## monoclinic Sn3Te4 (C2/m)
r2SCAN+rVV10 results
shortest Sn–Te bond length: 2.96 angstrom

## orthorhombic FFeNaO4P (Pbcn)
r2SCAN+U results
splitting between the top valence band and the next same-spin band: 0.00 eV

## NdAuIn (P-62m)
r2SCAN results
real part of the relative permittivity at 633 nm: 2.3
imaginary part of the dielectric function at 633 nm: 24

## Rb2K2BeP2 (R-3m)
r2SCAN+rVV10 results
P-site Vzz: -2.08 ×10²¹ V/m²
phosphorus electric field gradient (EFG) asymmetry parameter: 0.00

## Pr3Cu2CmO8 (P4mm)
HSE06 results
remark: 4f levels left out
computed band-gap energy: 1.43 eV

## orthorhombic MnO8Sr4Ta (Cmmm)
r2SCAN+U results
a-axis hole mass mh,a: 0.49 m_0
hole effective mass along c: 0.49 m_0

## monoclinic BaO8PtV2 (C2/m)
r2SCAN shifted to the HSE06 gap results
lowest photon energy with direct absorption coefficient α_dir ≥ 1 μm⁻¹: 3.47 eV
computed absorption threshold measured from the band-gap energy: 0.17 eV
lowest photon energy with direct absorption coefficient α_dir ≥ 10 μm⁻¹: 4.00 eV
direct absorption coefficient at 589 nm: 0.00 per μm
ideal PCE at 0.5 μm absorber thickness (direct transitions only): 1.3 %

## rhombohedral K4Np3Se8Tl (R-3m)
r2SCAN+rVV10 results
Tl-site Vzz: 2.70 ×10²¹ V/m²
thallium electric field gradient (EFG) asymmetry parameter: 0.00

## La2Ni3RuSi4 (P-4m2)
r2SCAN results
density of states at the Fermi energy: 0.41 per eV per atom

## Ca2Mn(BO3)2 (P-1)
r2SCAN+U results
electron effective mass: 0.84 m_0

## ZrVTe4 (P2/m)
r2SCAN+rVV10 results
magnitude of the V quadrupole coupling constant: 4.07 MHz
highest pure quadrupole resonance frequency of vanadium: 0.786 MHz

## rhombohedral In6Zn7 (R-3m)
r2SCAN results
imaginary part of the interband dielectric function at 3 eV: 8.1
imaginary part of the interband dielectric function at 5 eV: 1.5

## hexagonal GeNbRh (P-6m2)
r2SCAN results
optical reflectivity R at 450 nm: 59 %
optical reflectivity R at 550 nm: 59 %
optical reflectivity R at 633 nm: 54 %
optical reflectivity R at 650 nm: 54 %

## hexagonal NiSiY (P-6m2)
r2SCAN results
ΔEf: -0.81 eV/atom

## tetragonal Fe8O23Sr8
r2SCAN+U results
imaginary part of the interband dielectric function at 3 eV: 7.2
imaginary part of the interband dielectric function at 5 eV: 1.4

## orthorhombic In2Pd3SnY3 (Amm2), 119Sn Mössbauer parameters
r2SCAN results
isomeric shift of Sn referred to CaSnO3 or SnO2: 1.73 mm/s
Mössbauer quadrupole splitting of tin: 0.77 mm/s
Sn-site Vzz: -9.10 ×10²¹ V/m²
tin electric field gradient (EFG) asymmetry parameter: 0.41